DFT results

Within PBEsol, the strontium copper silver arsenide Sr3CuAg2As3 (R32) (under an applied pressure of 2 GPa) (remark: without LO-TO splitting) is found to have a highest Γ-point phonon frequency of 237 1/cm.
Within SevenNet-l3i5 (machine-learned potential), Lu2InSn3O6 (C2/m) (-2% biaxial strain in the (010) plane) is found to have a frequency of the lowest Γ-point optical mode (negative values denote imaginary frequencies) of 42.15 1/cm.
Within r2SCAN, intermetallic NbMnRuIr (F-43m) is found to have an enthalpy of formation of -0.48 eV per atom.
Within PBEsol, NaLiTeO4 (I-4) (remark: without LO-TO splitting) is found to have a highest Γ-point phonon frequency of 769 1/cm.
Within r2SCAN, intermetallic FeNi5 (P4/mmm) is found to have an enthalpy of formation of -0.03 eV per atom.
YScN2 (C2/m) was studied in SevenNet-0 (machine-learned potential), where its K_0 equals 185 GPa.
MoSi2-type Ti2Pd (I4/mmm) (-0.75% uniaxial strain along [100]) was studied in PBEsol, where its DOS within ~0.2 eV of E_F equals 0.626 states/eV per atom, its mean Fermi speed equals 4.105 10⁵ m/s, its E(ε) − E(0) equals 0.535 meV atom⁻¹ and its σ_uniaxial (tensile > 0) equals -1.161 GPa.
Sn2TeSe5S (Cm) was studied in SCAN, where its electron band mass equals 0.43 m_0.
Within PBEsol, the sodium silver fluoride NaAgF2 (R-3m) is found to have a Hill-averaged shear modulus G_H of 8.30 GPa, an E_Hill of 23.27 GPa, an elastic modulus C11 of 41.74 GPa, an elastic modulus C12 of 21.86 GPa and an elastic modulus C13 of 33.93 GPa.
Within r2SCAN+D3(BJ), PoTeSe4 (C2) is found to have an average distance from Te to its 2 nearest neighbors of 2.644 angstrom and an average distance from Po to its 2 nearest neighbors of 2.741 angstrom.
La3LuN2Se2F2 (Cm) was studied in r2SCAN+SOC, where its enthalpy of formation equals -2.63 eV per atom.
Within r2SCAN, the titanium oxide Ti3O (R-3c) is found to have a frequency of the lowest Γ-point optical mode (negative values denote imaginary frequencies) of 160.9 1/cm.
Within r2SCAN, Ti4Ni3PtGe4 (P-43m) is found to have a V/N of 15.5 Å3/atom.
Within r2SCAN+D3(BJ), 2H-tungsten disulphide (uniaxially strained by +2.25% along [11-20], zero transverse strain) is found to have an E(ε) − E(0) of 6.760 meV atom⁻¹ and a σ_uniaxial (tensile > 0) of 5.329 GPa.
BaSrAgBi (F-43m) (+4.5% biaxial strain in the (111) plane, other dimensions held) was studied in PBEsol (remark: without LO-TO splitting), where its highest Γ-point phonon frequency equals 94 1/cm.
yttria (P6_3/mmc) was studied in HSE06, where its enthalpy of formation equals -3.62 eV per atom. In the lab, Y2O3 (Ia-3) shows a formation enthalpy of -1900 kJ/mol (298 K).